Simulation summary

LDA predicts that Pb substituting for Y in delafossite YCuO2 (space group R-3m) (1 in 7) (remark: doubtful: it includes the strain energy of another functional's geometry) has a substitution energy of 7.3 eV.
r2SCAN+SOC predicts that indium substituting for germanium (In_Ge) (next to 4 Cu and 4 V) in ZrVCu2Ge4 (space group No. 99) (substituted fraction x = 1/16) (remark: doubtful: it includes the strain energy of another functional's geometry) has a substitution energy of 0.5 eV.
LDA predicts that indium substituting for mercury (In_Hg) in Na2HgSnSe4 (space group No. 82) (substituted fraction x = 1/4) (remark: doubtful: it includes the strain energy of another functional's geometry) has a substitution energy of -0.2 eV.
r2SCAN-L gives indium substituting for titanium (In_Ti) (site 2 of 2) in Sr2Ti3O8 (space group No. 12) (substituted fraction x = 1/6) (remark: doubtful: it includes the strain energy of another functional's geometry) a substitution energy of 6.8 eV.
r2SCAN gives indium substituting for titanium (In_Ti) in Ba2ZrTiO6 (space group No. 225) (substituted fraction x = 1/4) a substitution energy of 7.2 eV.
PBEsol predicts that lead substituting for gold (Pb_Au) in A15 Ti3Au (substituted fraction x = 1/8) has a substitution energy of 1.0 eV.
r2SCAN predicts that vanadium substituting for niobium (next to 2 Au and 12 Nb) in Nb3Au2 (space group No. 139) (substituted fraction x = 1/15) has a substitution energy of 0.3 eV.
LDA predicts that Sn substituting for Ca in CaMnF6 (space group R-3) (1 in 4) (remark: doubtful: it includes the strain energy of another functional's geometry) has a substitution energy of 5.8 eV.
PBEsol predicts that cadmium substituting for platinum (Cd_Pt) in NbPt2 (space group No. 71) (substituted fraction x = 1/18) (remark: doubtful) has a substitution energy of 1.3 eV.
optB88-vdW gives titanium substituting for scandium (Ti_Sc) in YSc2InN (space group No. 10) (substituted fraction x = 1/12) (remark: doubtful: it includes the strain energy of another functional's geometry) a substitution energy of 0.9 eV.
r2SCAN predicts that P substituting for As in BaCu6As2 (space group P4/mmm) (1 in 8) has a substitution energy of -0.2 eV.
PBEsol gives Ru substituting for Cu in 3R β-CuCNS (space group R3m) (1 in 8) a substitution energy of 2.7 eV.
r2SCAN predicts that zinc substituting for gallium (Zn_Ga) (next to 4 Sb) in Ga6AsSb5 (space group No. 5) (substituted fraction x = 1/24) (remark: doubtful) has a substitution energy of 0.4 eV.
optPBE-vdW predicts that bismuth substituting for selenium (Bi_Se) (site 2 of 3) in Cd2Zn4S3Se3 (space group No. 25) (substituted fraction x = 1/6) (remark: doubtful) has a substitution energy of 2.6 eV.
PET-OMat-S (machine-learned potential) gives selenium substituting for arsenic (Se_As) in Sc2AsSb (space group No. 123) (substituted fraction x = 1/8) a substitution energy of -1.0 eV.
PET-OMat-S (machine-learned potential) predicts that zinc substituting for lithium (Zn_Li) (site 2 of 2) in wurtz-kesterite Li2CoSnS4 (substituted fraction x = 1/8) has a substitution energy of 0.8 eV.
r2SCAN+D3(BJ) predicts that germanium substituting for gallium (Ge_Ga) (site 1 of 3) in InGa3Te3Se (space group No. 156) (substituted fraction x = 1/12) (remark: doubtful) has a substitution energy of 1.5 eV.
HSE06 gives zinc substituting for silicon (Zn_Si) in Ir2Si (space group No. 62) (substituted fraction x = 1/8) (remark: doubtful: it includes the strain energy of another functional's geometry) a substitution energy of 1.6 eV.
PBEsol gives Ge substituting for Si in GdMnSi (space group P4/nmm) (1 in 8) a substitution energy of 0.2 eV.
r2SCAN predicts that niobium substituting for vanadium (Nb_V) in Ba2VS4 (space group No. 139) (substituted fraction x = 1/5) has a substitution energy of -1.5 eV.
optB88-vdW predicts that tin substituting for tellurium (Sn_Te) in altaite (lead(II) telluride) (substituted fraction x = 1/16) (remark: doubtful: it includes the strain energy of another functional's geometry) has a substitution energy of 1.9 eV.
SCAN+rVV10 predicts that Sb substituting for Si (site 2 of 2) in Ti10Ge3Si3 (space group Amm2) (1 in 6) (remark: doubtful: it includes the strain energy of another functional's geometry) has a substitution energy of 0.8 eV.
r2SCAN gives Al substituting for Fe (next to 8 Fe) in Fe3Ge (space group Fm-3m) (1 in 24) a substitution energy of 0.6 eV.
MS1 gives cadmium substituting for antimony (Cd_Sb) in famatinite Cu3SbS4 (space group No. 121) (substituted fraction x = 1/4) (remark: doubtful: it includes the strain energy of another functional's geometry) a substitution energy of -0.3 eV.
r2SCAN+rVV10 predicts that potassium substituting for barium (K_Ba) (8-fold site) in Ba4IrO6 (space group No. 167) (substituted fraction x = 1/16) (remark: doubtful: it includes the strain energy of another functional's geometry) has a substitution energy of 2.6 eV.
PBEsol gives arsenic substituting for selenium (As_Se) in CdHg3SeTe3 (space group No. 160) (substituted fraction x = 1/4) (remark: doubtful) a substitution energy of 1.0 eV.
r2SCAN+SOC predicts that hafnium substituting for calcium (Hf_Ca) in CaAgGe2 (space group No. 62) (substituted fraction x = 1/8) (remark: doubtful: it includes the strain energy of another functional's geometry) has a substitution energy of 1.9 eV.
N12 predicts that iron substituting for tin (Fe_Sn) in cubic tin monotelluride (substituted fraction x = 1/16) (remark: doubtful: it includes the strain energy of another functional's geometry) has a substitution energy of 2.0 eV.
r2SCAN+SOC gives bismuth substituting for antimony (Bi_Sb) in HfPdSb (space group No. 62) (substituted fraction x = 1/8) (remark: doubtful: it includes the strain energy of another functional's geometry) a substitution energy of 1.2 eV.
r2SCAN gives Fe substituting for Cr in TaWCr2 (space group Fm-3m) (1 in 16) a substitution energy of 0.2 eV.
r2SCAN+rVV10 predicts that gold substituting for bismuth (Au_Bi) (next to 3 S) in Bi3Te2S (space group No. 164) (substituted fraction x = 1/18) has a substitution energy of 1.6 eV.
HSE06 gives chlorine substituting for tellurium (Cl_Te) (next to 1 Cd and 3 Zn) in Cd3HgZn2Te6 (space group No. 6) (substituted fraction x = 1/12) (remark: doubtful: it includes the strain energy of another functional's geometry) a substitution energy of 0.9 eV.